According to rev-vdW-DF2, the band of the antisymmetric C-H stretch of CH3 bonded to C (6 modes per cell) at the reacting site after the step O-H* + Hf(NEtMe)4 → O-Hf(NEtMe)3* + HNEtMe on OH/H-terminated Si(100)-(2×1) (one of each per dimer, all OH on the same side of the dimer row) (cell area 1.2 nm²) (remark: not checked against measurements; the product may have lower forms) has a per-cell infrared absorption intensity for light polarized normal to the surface of 55 km/mol.